Simulation summary

adsorbate-free Mo(110) against non-crystalline Si3N4 with 4.3 NH2 and 4.3 NH per square nanometre, initial uptake of MoO2Cl2 after the inhibitor hexafluoroacetylacetone (enol) (100 Pa; a layer with a one-molecule gap in each cell wherever it stays), P_prec = 10 Pa / transition-state theory on r²SCAN+rVV10 (no better than guessing on published processes) (remark: this method missed its lab check on sticking probabilities; first steps on ideal surfaces, not a film's selectivity; one patch of a glass that a learned potential made; the slab has a lower form; this approach missed its lab check on selectivity; uptake on Mo(110) may be too high; uptake on Si3N4 is rough) / log10 of the Mo(110)/Si3N4 uptake rate ratio at 250 °C: 4.7 / log10 of the Mo(110)/Si3N4 uptake rate ratio at 400 °C: 4.6 / log10 of the Mo(110)/Si3N4 uptake rate ratio at 550 °C: 4.5